Computed values

transition-state theory on optB88-vdW//r²SCAN+rVV10 run on TiN (100), bare, bis(acetylacetonato)dioxomolybdenum adsorbed on a full inhibitor layer of butanethiol (bound by BuSH → C4H9S* + ½ H2; 5.6 per nm²), less one molecule per cell,, 1.78 nm² supercell (remark: not checked against measurements; its electronic state is in doubt; the reference layer relaxed to a lower form; with estimated vibrations) finished: log10 k_des (k_des in s⁻¹) for desorption of the intact molecule at 150 °C = 9.7, log10 k_des (k_des in s⁻¹) for desorption of the intact molecule at 250 °C = 11.4, log10 k_des (k_des in s⁻¹) for desorption of the intact molecule at 350 °C = 12.5
transition-state theory on optB88-vdW//r²SCAN+rVV10 run on bare Cu(111), tris(tert-butoxy)(hydroxy)silane adsorbed on a full inhibitor layer of butanethiol (bound by BuSH → C4H9S* + ½ H2; 6.1 per nm²), 1.48 nm² cell (remark: not checked against measurements; with estimated vibrations) finished: log10 k_des (k_des in s⁻¹) for desorption of the intact molecule at 150 °C = 11.2, log10 k_des (k_des in s⁻¹) for desorption of the intact molecule at 250 °C = 12.8
transition-state theory on ωB97M-V//r²SCAN+rVV10 run on α-cristobalite SiO2(101) with 4.9 Si-H per nm², (cyclopentadienyl)tris(dimethylamido)hafnium adsorbed, 1.63 nm² cell (remark: not checked against measurements) finished: log10 k_des (k_des in s⁻¹) for desorption of the intact molecule at 150 °C = 11.4, log10 k_des (k_des in s⁻¹) for desorption of the intact molecule at 250 °C = 12.8